r2SCAN run on Cu2PdGa (space group P4/mmm) finished: electron occupation of the 4p subshell per gallium atom = 2.4, E_F-referenced center of mass of the occupied Ga 4p partial DOS = -4.31 eV
r2SCAN+rVV10 run on CuLaSe2 (space group P21/c, no. 14) finished: electron occupation of the 5d subshell per lanthanum atom = 1.8, electron occupation of the 4f subshell per lanthanum atom = 0.2, La 4f-band center vs. VBM (occupied states) = -2.00 eV, electron occupation of the 3d subshell per copper atom = 9.7, Cu 3d-band center vs. VBM (occupied states) = -2.33 eV, electron occupation of the 4p subshell per selenium atom = 4.7
r2SCAN+rVV10 run on SnCdAg2Te3S (space group Cm, no. 8) finished: electron occupation of the 5p subshell per tin atom = 2.1, electron occupation of the 5s subshell per tellurium atom = 1.8, Te 5s-band center vs. VBM (occupied states) = -11.35 eV, electron occupation of the 5p subshell per tellurium atom = 4.6, Te 5p-band center vs. VBM (occupied states) = -2.66 eV, electron occupation of the 3p subshell per sulfur atom = 4.9
r2SCAN run on NaB15 (space group I212121, no. 24) finished: electron occupation of the 2p subshell per boron atom = 2.4, B 2p-band center vs. VBM (occupied states) = -5.22 eV
r2SCAN run on BaV2O8Se (space group Pnma, no. 62) finished: electron occupation of the 2p subshell per oxygen atom = 4.8, O 2p-band center vs. VBM (occupied states) = -2.19 eV
r2SCAN run on AuRhBa3 (space group P21/m, no. 11) finished: electron occupation of the 5p subshell per barium atom = 6.0, E_F-referenced center of mass of the occupied Ba 5p partial DOS = -13.95 eV, electron occupation of the 4d subshell per rhodium atom = 9.1, E_F-referenced center of mass of the occupied Rh 4d partial DOS = -1.73 eV, electron occupation of the 5d subshell per gold atom = 9.9, E_F-referenced center of mass of the occupied Au 5d partial DOS = -4.42 eV
r2SCAN run on TiZr2HfN (space group P4/mmm, no. 123) finished: electron occupation of the 5d subshell per hafnium atom = 3.0, E_F-referenced center of mass of the occupied Hf 5d partial DOS = -1.17 eV, electron occupation of the 4d subshell per zirconium atom = 3.0, E_F-referenced center of mass of the occupied Zr 4d partial DOS = -1.73 eV, electron occupation of the 3d subshell per titanium atom = 2.6, E_F-referenced center of mass of the occupied Ti 3d partial DOS = -1.71 eV
r2SCAN run on Au8Ca (space group I4/mmm, no. 139) finished: electron occupation of the 5d subshell per gold atom = 9.8, E_F-referenced center of mass of the occupied Au 5d partial DOS = -4.41 eV
r2SCAN run on Pt3Pd2Nb (space group P21/m, no. 11) finished: electron occupation of the 4d subshell per niobium atom = 4.0, E_F-referenced center of mass of the occupied Nb 4d partial DOS = -3.57 eV, electron occupation of the 4d subshell per palladium atom = 9.2, E_F-referenced center of mass of the occupied Pd 4d partial DOS = -3.26 eV, electron occupation of the 5d subshell per platinum atom = 8.9, E_F-referenced center of mass of the occupied Pt 5d partial DOS = -3.60 eV
r2SCAN+rVV10 run on TlMgP (space group R-3m, no. 166) finished: electron occupation of the 6s subshell per thallium atom = 1.7, E_F-referenced center of mass of the occupied Tl 6s partial DOS = -5.78 eV, electron occupation of the 6p subshell per thallium atom = 1.3, electron occupation of the 3p subshell per phosphorus atom = 4.5, E_F-referenced center of mass of the occupied P 3p partial DOS = -2.79 eV
r2SCAN run on TaLa2KO6 (space group C2/m, no. 12) finished: electron occupation of the 3p subshell per potassium atom = 5.9, K 3p-band center vs. VBM (occupied states) = -11.97 eV, electron occupation of the 5d subshell per lanthanum atom = 1.1, La 5d-band center vs. VBM (occupied states) = -2.06 eV, electron occupation of the 4f subshell per lanthanum atom = 0.2, La 4f-band center vs. VBM (occupied states) = -1.00 eV
r2SCAN run on PtVS2 (space group R-3m) finished: electron occupation of the 5d subshell per platinum atom = 8.9, E_F-referenced center of mass of the occupied Pt 5d partial DOS = -2.69 eV, electron occupation of the 3d subshell per vanadium atom = 4.0, E_F-referenced center of mass of the occupied V 3d partial DOS = -2.63 eV, electron occupation of the 3p subshell per sulfur atom = 4.4, E_F-referenced center of mass of the occupied S 3p partial DOS = -4.73 eV